First-principles data

Au self-diffusion along the Σ11 (113)[1-10] symmetric tilt grain boundary in fcc Au
functional: r2SCAN
remark: this method missed its lab check
total activation energy for diffusion along [1-10]: 0.60 eV
total activation energy for diffusion along [33-2]: 0.89 eV

Ge diffusion along the Σ9 (221)[1-10] symmetric tilt grain boundary in fcc Cu
functional: PBEsol
remark: the same calculation in r2SCAN missed its lab check
total activation energy for diffusion along [1-10]: 1.02 eV
total activation energy for diffusion along [11-4]: 1.06 eV
activation energy in the easiest direction minus the bulk value: -0.85 eV
activation energy in the easiest direction minus the bulk value, plus the segregation energy: -1.09 eV

Si diffusion along the bcc Mo Σ5[001](310) STGB
functional: r2SCAN
remark: this method missed its lab check
total activation energy for diffusion along [001]: 2.30 eV
total activation energy for diffusion along [1-30]: 2.30 eV
activation energy in the easiest direction minus the bulk value: -1.94 eV
activation energy in the easiest direction minus the bulk value, plus the segregation energy: -2.51 eV

O grain-boundary diffusion in the (10-11)[1-210] symmetric tilt GB of HCP Ru
functional: r2SCAN
remark: this method missed its lab check
total activation energy for diffusion along [1-210]: 0.95 eV
total activation energy for diffusion along [10-1-2]: 1.88 eV
activation energy in the easiest direction minus the bulk value: -0.19 eV
activation energy in the easiest direction minus the bulk value, plus the segregation energy: -1.03 eV